| Crystal | Case | Functional | Remark | Result |
|---|---|---|---|---|
| bare (01-12) facet of Cr2O3 | top Cr atom (originally bonded to 5 O) carrying 1 acac (the surface has 1 H on its O atoms), 1.32 nm² cell | r2SCAN+rVV10 | - | Bader charge of the Cr atom 1.87 e; total Bader charge of the ligands -0.67 e; outward displacement of the Cr atom 0.10 Å; length of the Cr atom's shortest bond to the surface 1.90 Å; number of the Cr atom's remaining bonds to the surface 5 |
| CCO(a) → C2(a) + O(a) on the Mo(110) surface with a preadsorbed oxygen density of 10.7 atoms/nm² | 1.12 nm² cell | harmonic transition-state theory on rev-vdW-DF2 | this method missed its lab check on clean surfaces' barriers; the layer rearranges into a higher form than its reference, and a lower one may exist; the layer has a lower arrangement that the search missed; the barrier may be too high, as the path starts above the reactants' lowest state | log10 of the backward rate constant in s⁻¹ (300 °C, per site at unit coverages) -5.6 |
| bare anatase TiO2(101) | ordered monolayer of the carboxylic acid C9H18O2 (R-COOH → RCOO* + H*, R = octyl, H* on a surface anion), 5.17 molecules per nm², 2 per cell | optB88-vdW on rev-vdW-DF2 geometries | not checked against measurements | reaction energy per molecule (from the uncoated surface and the gas, negative if favourable) -2.17 eV |
| the reaction SiCl2N(C(CH3)(NCH(CH3)2))(CH(CH3)2)* → SiClN(C(CH3)(NCH(CH3)2))(CH(CH3)2)* + Cl* on Ni-terminated δ-Ni2Si(100) (axes b < a < c) | - | harmonic transition-state theory on optB88-vdW//rev-vdW-DF2 | the same calculation in rev-vdW-DF2 missed its lab check on barriers; the barrier may be too low, as DFT didn't follow the whole path | log10 of the forward rate constant in s⁻¹ (200 °C) 10.7; log10 of the forward rate constant in s⁻¹ (300 °C) 11.1; log10 of the forward rate constant in s⁻¹ (400 °C) 11.4; log10 of the backward rate constant in s⁻¹ (300 °C, per site at unit coverages) 8.1 |